Computed values

1. PbHgSn₄S₂Te₄ in #8: PBEsol elastic Debye temperature 158.0 K
2. Cs₂Sb₂SSe₃ in #1: PET-OMAD-S (machine-learned potential) elastic Debye temperature 117.8 K
3. NaKPH in #156: HISS elastic Debye temperature 272.7 K
4. AgNa₂Cl₃ in #71: PBE0 elastic Debye temperature 234.5 K